Calculated properties

TiCoGeSi3 (C2) by DFT (PBE) => ⟨d⟩ from the Co site to its 10 NNs 2.638 Å
InI₃O₉ (P6₃) by DFT (PBEsol) => static dielectric constant κ 9
Sb₂S₃ (C2/m) by rev-vdW-DF2 => electron band mass 0.24 m₀
InGaAl₈As₁₀ (Cm), (100)-plane biaxial strain: -2% by HSE06@PBE => theoretical minimum vertical band gap 1.794 eV
TiRh (P-6m2) by DFT (PBEsol) (remark: doubtful) => lattice parameter a 2.857 Å, unit cell dimension c 4.126 Å
Rb₂AgMnF₆ (Fm-3m) by vdW-DF-cx => theoretical VBM–CBM gap 0.0 eV
ErPtFeGe2 (P21/m) by DFT (PBE) => lattice parameter a 3.908 Å, b-axis length 3.909 Å, unit cell dimension c 11.42 Å, β (conventional cell) 90.40 deg
Ge₂Si₅C₅ (P3m1), 0.5 GPa by SCAN => D(E) averaged from about 0.4 eV below to about 0.4 eV above EF 0.201 states/eV per atom